Computed values

compound, symmetry, system, functional, result
BiAgSrBa, F4̄3m, +3% biaxial strain parallel to (111), PBEsol, strain energy 11.14 meV per atom; average in-plane stress (tensile positive) 1.723 GPa
stannite Cu2CdGeSe4, I-42m, +0.8% uniaxial strain along [100], PBEsol, "strain energy 0.182 meV per atom; uniaxial stress (+ tensile, − compressive) 0.329 GPa"
CaCs₂I₄, I4/mmm, "+1.6% biaxial strain in (001), no Poisson relaxation", r2SCAN, strain energy 2.430 meV per atom; average in-plane stress (tensile positive) 0.449 GPa
TeS, P1, -2% biaxial strain parallel to (001), optPBE-vdW, strain energy 1.741 meV per atom; average in-plane stress (tensile positive) -0.439 GPa
GaInSe₂Te, Cm, -2.25% biaxial strain parallel to (001), LDA, strain energy 9.274 meV per atom; average in-plane stress (tensile positive) -2.468 GPa
CuPd₂Fe, P4/mmm, uniaxial strain ε = -1.5% along [001], MACE-MPA-0 (machine-learned potential), "strain energy 0.835 meV per atom; uniaxial stress (+ tensile, − compressive) -1.243 GPa"
CdHgS2, I-42d, +1.5% biaxial strain in the (100) plane, SevenNet-0+D3(BJ) (machine-learned potential), strain energy 0.848 meV per atom; average in-plane stress (tensile positive) 0.352 GPa
MgZn3O4, Cmmm, "-2.4% uniaxial strain along [100], other dimensions held", r2SCAN, "strain energy 5.277 meV per atom; uniaxial stress (+ tensile, − compressive) -7.857 GPa"
TiTaCr4, F-43m, -2% biaxial strain in the (110) plane, MACE-MPA-0 (machine-learned potential), strain energy 9.610 meV per atom; average in-plane stress (tensile positive) -5.770 GPa
In5PAs4, I-4m2, "+2.4% biaxial strain in the (001) plane, other dimensions held", SevenNet-l3i5+D3(BJ) (machine-learned potential), strain energy 11.47 meV per atom; average in-plane stress (tensile positive) 2.595 GPa
SnMoO₄, P2₁3, "+3% biaxial strain in (001), no Poisson relaxation", PBEsol, strain energy 3.467 meV per atom; average in-plane stress (tensile positive) 0.972 GPa
Al2NP, Pmc21, -1.5% uniaxial strain along [010], PBEsol, "strain energy 1.673 meV per atom; uniaxial stress (+ tensile, − compressive) -2.382 GPa"
HgCN₂, P2₁/c, uniaxial strain ε = -1.2% along [001], r2SCAN+rVV10, "strain energy 0.162 meV per atom; uniaxial stress (+ tensile, − compressive) -0.286 GPa"
Mo₈NbTa, Cmmm, +1% biaxial strain parallel to (001), BEEF-vdW, strain energy 3.151 meV per atom; average in-plane stress (tensile positive) 3.488 GPa
ZnBe₂MgS₄, P4̄2m, +1% biaxial strain parallel to (001), SevenNet-0 (machine-learned potential), strain energy 1.166 meV per atom; average in-plane stress (tensile positive) 1.041 GPa
Ag₂BaGeSSe₃, P1, uniaxial strain ε = +2% along [100], PET-OMat-S (machine-learned potential), "strain energy 1.234 meV per atom; uniaxial stress (+ tensile, − compressive) 0.699 GPa"
InLaO₃, P6₃/mmc, uniaxial strain ε = -3% along [112̄0], LDA, "strain energy 6.316 meV per atom; uniaxial stress (+ tensile, − compressive) -4.344 GPa"
zinc-blende ZnS, F-43m, +2% uniaxial strain along [001], r2SCAN+D4, "strain energy 1.463 meV per atom; uniaxial stress (+ tensile, − compressive) 1.242 GPa"
ZrMo2O8, Pmn21, -1% uniaxial strain along [010], r2SCAN, "strain energy 0.250 meV per atom; uniaxial stress (+ tensile, − compressive) -0.436 GPa"
Ag2ZnSiO4, Pc, +3% biaxial strain in the (001) plane, PBEsol, strain energy 7.431 meV per atom; average in-plane stress (tensile positive) 3.065 GPa
antifluorite Mg₂Si, -, uniaxial strain ε = -3.6% along [001], PBEsol, "strain energy 9.823 meV per atom; uniaxial stress (+ tensile, − compressive) -4.145 GPa"
Zn₂MgSeTe₂, P3m1, "under uniaxial strain of +3.6% in the [0001] direction, other dimensions fixed", LDA, "strain energy 9.779 meV per atom; uniaxial stress (+ tensile, − compressive) 3.348 GPa"
beta-PtO₂, -, uniaxial strain ε = -4.5% along [001], PET-OMAD-S+D3(BJ) (machine-learned potential), "strain energy 23.33 meV per atom; uniaxial stress (+ tensile, − compressive) -15.75 GPa"
Al₃Ga₂As₃Sb₂, Imm2, +3% biaxial strain parallel to (001), MACE-MPA-0+D3(BJ) (machine-learned potential), strain energy 9.289 meV per atom; average in-plane stress (tensile positive) 1.954 GPa